We ran LAK on NiSi (space group #59) and found that its DOS within ~0.2 eV of E_F is 0.253 states/eV per atom and its Fermi-surface average of v_F is 6.126 10⁵ m/s. When ordered Mg0.25Cd0.5Hg0.25S (space group #121) is calculated with DFT-HSE06, the lattice constant a is 5.827 Å, the unit cell dimension c is 11.72 Å, the crystal density is 4.824 g/cm³ and the average nearest-neighbour interatomic distance is 2.490 Å.